Simulation summary

Compound; Symmetry; Case; Theory; Remark; Result
gas-phase dissociative electron attachment e⁻ + HfCpMe3 → HfCpMe2⁻ + CH3; -; -; ωB97M-V//ωB97X-D3(BJ); not checked against measurements; thermochemical threshold energy at 0 K 3.17 eV
gas-phase dissociative electron attachment e⁻ + TiCl3(NHtBu) → TiCl2(NHtBu)⁻ + Cl; -; -; PBE0-D3(BJ)//ωB97X-D3(BJ); not checked against measurements; thermochemical threshold energy at 0 K 2.83 eV
(101) surface of α-cristobalite SiO2 with 4.9 NH2 groups per nm²; -; "band of the Hf-N stretch of N bonded to two C and Hf (mixed with the rock of CH3 bonded to C; rock of CH3 bonded to N; 2 modes per cell) at the reacting site after the step N-H* + Hf(NEtMe)4 → N-Hf(NEtMe)3* + HNEtMe, simulation cell of 1.6 nm²"; r2SCAN+rVV10; "such values missed their lab check in r2SCAN+rVV10; one of several forms of this termination; the product may have lower forms"; "harmonic wavenumber (intensity-weighted mean) 567 cm-1; harmonic wavenumber with D in place of H 489 cm-1"
three-reactant thermal ALD of rhodium on the Rh(111) facet, with a [RhCl(CO)2]2 dose, then an O2 dose, then a NH3 dose; -; doses: 10 Pa for 2 s then 100 Pa for 10 s then 100 Pa for 10 s, with 5 s purges; a mean-field microkinetic model on RPBE//rev-vdW-DF2 (worse than guessing on published processes); "this model missed its lab check; depends on steps whose barriers are unknown; the model has no sink for the precursor's carbon, so any that stays limits growth; no growth of Rh, with solid RhO2 favoured; that may be false, as this functional puts deposition too far uphill; a gap in growth may be false, as a full layer can jam in the model"; net Rh growth per cycle (300 °C) 0.00 atoms/nm²
gaseous BCl3(PH3); -; name: trichloro(phosphine)boron; ωB97M-V//ωB97X-D3(BJ); -; "Cl 3p share of the orbital emptied by vertical ionization 70 %; P 3p share of the orbital emptied by vertical ionization 19 %; P 3s share of the orbital emptied by vertical ionization 5 %; root-mean-square radius of the orbital emptied by vertical ionization 2.1 Å"
Si(001)-2×1 with all other surface sites capped by H; -; "band of the Si-Si stretch of SiH3 bonded to Si (mixed with the motion of the slab's own bonds; one mode per cell) at the reacting site after the step Si2H6(g) → Si2H5* + H* (at the two atoms of one dimer (bare Si and bare Si)), simulation cell of 2.4 nm²"; rev-vdW-DF2; "not checked against measurements; the product may have lower forms"; infrared intensity (per cell, field normal to the surface) 0.0 km/mol
reaction IrCp(CO)2(g) + 1/2 chd(g) → Ir(s) + 1/2 C6H6(g) + CpH(g) + 2 CO(g); -; chd: 1,3-cyclohexadiene; ωB97M-V with measured sublimation enthalpies; this method missed its lab check; reaction enthalpy at 298 K 0.59 eV
gas-phase dissociation AcOtBu → CH3C(O)OC(CH3)2 + CH3; -; parent molecule: tert-butyl acetate; PBE0-D3(BJ)//ωB97X-D3(BJ); not checked against measurements; bond dissociation energy at 0 K 3.54 eV
the reaction Ti(C6H6)2(g) + 3 SiH3Cl(g) → TiSi2(s) + 2 C6H6(g) + SiHCl3(g) + 4 H2(g); -; -; rev-vdW-DF2; this method missed its lab check, putting depositions too far uphill; "electronic reaction energy -2.11 eV; reaction free energy with each gas at 1 bar (200 °C) -3.68 eV; reaction free energy with each gas at 1 bar (300 °C) -3.98 eV; reaction free energy with each gas at 1 bar (400 °C) -4.29 eV"
interstitial H in amorphous In-Ga-Zn oxide (In:Ga:Zn = 2:3:1); -; 174-atom sample no. 4; DFT-r2SCAN; "a learned potential made the glass; not checked against measurements; the RPA puts such levels lower in energy"; "transition level below conduction band (+1/-1, between each charge's most stable site, counting only the hydride at -1) -1.02 eV; transition level below conduction band (+1/-1, between each charge's most stable site) -0.69 eV"
Si–O scission (cluster: Si(OSiH3)2(CH3)-OSiH3, model for: low-k OSG, etchant: NH3, solvent: water); -; 3 additional explicit water molecules, 1 M etchant, associative mechanism; LC-ωPBE-D3(BJ)/SMD//B3LYP-D4; this method missed its lab check; "Gibbs energy of the reactant complex relative to the separated reactants (25 °C) 35.4 kJ/mol; Gibbs energy of the first transition state relative to the separated reactants (Si-N forms, 25 °C) 70.9 kJ/mol; Gibbs energy of the intermediate relative to the separated reactants (adduct, 25 °C) 65.3 kJ/mol; Gibbs energy of the second transition state relative to the separated reactants (Si-O breaks, 25 °C) 134.0 kJ/mol; Gibbs energy of the product complex relative to the separated reactants (25 °C) 73.6 kJ/mol"
bare Co(0001); -; "reaction EtOH → C2H5O* + H* (by C-H scission; EtOH = ethanol), 0.84 nm² cell"; RPBE//r2SCAN+rVV10; not checked against measurements; reaction energy (from the separated reactants to the adsorbed products) 0.66 eV
Mo; Im-3m; free-standing 0.89 nm thick (110) film, 4 atomic layers, 300 K, current along [001]; DFT-r2SCAN; not checked against measurements; "ballistic conductance per width (Fermi level shifted by -0.2 eV) 18.2 G₀/nm; ballistic conductance per width (Fermi level shifted by -0.1 eV) 19.1 G₀/nm; ballistic conductance per width (Fermi level shifted by +0.1 eV) 20.3 G₀/nm; ballistic conductance per width (Fermi level shifted by +0.2 eV) 21.4 G₀/nm"
clean (110) facet of W; -; "H2O adsorbed on a full inhibitor layer of hexafluoroacetylacetone (enol) (bound by Hhfac → C5HO2F6* + ½ H2; 2.0 per nm²), 1.48 nm² slab cell, gas phase at 10 Pa"; transition-state theory on rev-vdW-DF2//r2SCAN+rVV10; r2SCAN+rVV10 missed its lab check on layers' densities and losses; log10 of the equilibrium fractional coverage by the intact molecule, ignoring reactions (250 °C) -2.9
gaseous IrCl(CO)3⁻; -; doublet, anion of: tricarbonylchloroiridium; ωB97X-D3(BJ); -; "Ir-Cl distance 2.409 Å; shortest Ir-C distance (center to ligand) 1.835 Å; longest Ir-C distance (center to ligand) 1.920 Å; smallest C-Ir-C angle 93 degrees; largest C-Ir-C angle 168 degrees; smallest C-Ir-Cl angle 88 degrees"
amorphous indium zinc oxide with an atomic In:Zn ratio of 1:5; -; "O atom (bonded to 1 In and 3 Zn; 3.50 Å from the defect) at an O vacancy holding one H (charge -1; as H on metal; the missing O was bonded to 3 In; nearest metals In at 2.1 Å, In at 2.1 Å, In at 2.3 Å, In at 3.5 Å and Zn at 3.5 Å)"; DFT-r2SCAN; "such values missed their lab check; a learned potential made the glass; it may ionize in a larger cell; metals trap two of the electrons, and in HSE06 such forms are almost never as stable as charge +1"; "quadrupole coupling C_Q of ¹⁷O 2.76 MHz; field-gradient asymmetry η 0.61"